{"compound": "the reactant complex of the gas-phase ligand exchange Ru(EtCp)2 + AlCl3 → Ru(EtCp)Cl + Al(EtCp)Cl2", "system": "singlet", "method": "r2SCAN-D4//ωB97X-D3(BJ)", "remark": "not checked against measurements", "enthalpy at 298 K relative to the separated reactants [kJ/mol]": -74.3}
{"compound": "F-modified Cu(111) (1.5 F nm⁻² added to the bare surface)", "system": "recoil ejection of CuF from the surface, kick along the outward normal to the group CuF as a whole with ligands that it shared with its neighbours, which has 9 Cu-Cu and 2 F-Cu bonds to the surface and whose Cu lies 1.40 Å below the highest atom, 0.66 nm² cell at 0 K, one trajectory after a recoil of 5.423 eV", "method": "r2SCAN molecular dynamics", "remark": "may be off, as the trajectory didn't conserve energy well", "gain in potential energy (at 144.79 fs) [eV]": 4.50}